We ran DFT (r2SCAN) on BeTe(001) with a VNi3 overlayer and found that its interfacial energy is 1.46 J/m^2.

When AlGaSb2(110) with an Yb overlayer is calculated with r2SCAN with HSE06 band edges (remark: this method failed a lab check: a barrier's change between two contacts on one III–V crystal; this method failed a lab check: a barrier's change between two nitrides or other such compounds on Si or Ge), the n-type Schottky barrier is 0.33 eV and the p-type Schottky barrier is 0.52 eV.

When Pnma LaGaO3(110) on P63mc BeO(0001)A is calculated with r2SCAN+rVV10 with HSE06 band edges, the valence band offset of the film with respect to the substrate is 3.56 eV and the conduction band offset of the film with respect to the substrate is -0.53 eV.

We ran r2SCAN+rVV10 on R3c LiTaO3(11-20) grown on Fm-3m Rh(110) (remark: this method missed its lab check) and found that its bulk static dielectric constant of the film material along the film normal is 37.6 and its optical permittivity ε_opt of the film material (bulk crystal, along the film normal) is 4.67.